Simulation summary

[LAK on r2SCAN geometries] low-density a-InGaZnO4 (ρ = 5.24 g/cm³), Ga atom (bonded to 4 O at 1.83 to 1.90 Å), sample 1, generated by quenching, no defect introduced (remark: such values missed their lab check; a learned potential made the glass): ⁷¹Ga C_Q = 14.1 MHz